Calculated properties

At the RPBE level, LuFe2 (space group Fd-3m) (remark: doubtful: it includes the strain energy of another functional's geometry) shows an energy of formation of -0.08 eV/atom.
At the rev-vdW-DF2 level, SiGe2C (space group P3m1) shows an energy of formation of 0.65 eV/atom.
According to GGA-PBE, Ga2CS (space group P3m1) has an energy of formation of -0.03 eV/atom.
According to GGA-PBE, YScAlN3 (space group P3m1) (remark: doubtful: it includes the strain energy of another functional's geometry) has an energy of formation of -1.45 eV/atom.
At the PET-OMat-S (machine-learned potential) level, Ti2SeS (space group P-6m2) shows an energy of formation of -1.26 eV/atom.
At the SevenNet-l3i5 (machine-learned potential) level, BaSnTi2O6 (space group Amm2) shows an energy of formation of -2.67 eV/atom.
According to PW91, Mn3FeNi12 (space group P4/mmm) (remark: doubtful: it includes the strain energy of another functional's geometry) has an energy of formation of -0.08 eV/atom.
According to rev-vdW-DF2, chromium phosphorus tetrasulfide (space group C2/m) (spins ferromagnetic) has an energy of formation of -0.53 eV/atom.
According to SevenNet-0 (machine-learned potential), Ge2SSe (space group Pmc2_1) (remark: doubtful: it includes the strain energy of another functional's geometry) has an energy of formation of -0.25 eV/atom.
According to MACE-MPA-0 (machine-learned potential), Ga2Al2N3P (space group Pm) has an energy of formation of -0.70 eV/atom.
At the PBE+U level, BaFeF5 (space group P2_12_12_1) shows an energy of formation of -3.37 eV/atom.
At the GGA-PBEsol level, Sc3In2Al3N8 (space group Cm) (Cm order with 50% unlike pairs) shows an energy of formation of -1.13 eV/atom.
According to revPBE, CdZnGe2O6 (space group R3) has an energy of formation of -1.33 eV/atom.
At the GGA-PBE level, TaNbRu2 (space group I4/mmm) shows an energy of formation of -0.25 eV/atom.
According to LDA, LiAuCu (space group Imma) (remark: doubtful: it includes the strain energy of another functional's geometry) has an energy of formation of -0.23 eV/atom.
According to LDA, cerium hexaboride (space group Pm-3m) has an energy of formation of -0.50 eV/atom. Measurements on CeB6 (Pm-3m) find a formation enthalpy of -81 kcal/mol (298 K).
At the LAK level, PtPdTe2S2 (space group P2/m) (remark: doubtful: it includes the strain energy of another functional's geometry) shows an energy of formation of -0.34 eV/atom.
According to GGA-PBEsol, Ge3Si5 (space group R3m) (remark: doubtful: it includes the strain energy of another functional's geometry) has an energy of formation of 0.02 eV/atom.
According to LDA, potassium tetrafluoroindate (space group I-4m2) (remark: doubtful: it includes the strain energy of another functional's geometry) has an energy of formation of -2.66 eV/atom.
At the MACE-MPA-0 (machine-learned potential) level, PtNiSi (space group I-4m2) shows an energy of formation of -0.61 eV/atom.
According to MACE-MPA-0 (machine-learned potential), collapsed tetragonal LaFe2As2 (space group I4/mmm) has an energy of formation of -0.67 eV/atom.
According to GGA-PBEsol, Li2H2OS (space group Pm) (remark: doubtful: it includes the strain energy of another functional's geometry) has an energy of formation of -1.11 eV/atom.
At the GGA-PBE level, Mo3InSe3 (space group P63/m) (remark: doubtful: it includes the strain energy of another functional's geometry) shows an energy of formation of -0.40 eV/atom.
According to SevenNet-0 (machine-learned potential), Hf2P (space group P-62m) has an energy of formation of -0.96 eV/atom.
According to vdW-DF-cx, NbWSTe3 (space group P3m1) has an energy of formation of -0.38 eV/atom.
According to PBE+D3(BJ), La5Pb3 (space group P6_3/mcm) has an energy of formation of -0.57 eV/atom. Measurements on it find a formation enthalpy of -575.7 kJ/mol (direct isoperibol calorimetry).
According to r²SCAN+rVV10, Cu2InGaO4 (space group P-3m1) (remark: doubtful: it includes the strain energy of another functional's geometry) has an energy of formation of -1.42 eV/atom.
According to PBE+U, Ni3Al2O6 (space group Pnnm) has an energy of formation of -2.05 eV/atom.
According to RPBE, SrLa3As3S (space group P-6m2) (remark: doubtful: it includes the strain energy of another functional's geometry) has an energy of formation of -1.43 eV/atom.
At the GGA-PBEsol level, Hg4SSeTe2 (space group Pm) (remark: doubtful: it includes the strain energy of another functional's geometry) shows an energy of formation of -0.15 eV/atom.
At the GGA-PBE level, 6H-carborundum (started as P63mc (form 1)) (remark: doubtful: it includes the strain energy of another functional's geometry) shows an energy of formation of -0.25 eV/atom. In experiments on it, the formation enthalpy is -65.2 kJ/mol, or -0.338 eV/atom (6H, 298 K).
At the r²SCAN level, InAlN2 (space group P3m1) (remark: doubtful: it includes the strain energy of another functional's geometry) shows an energy of formation of -0.73 eV/atom.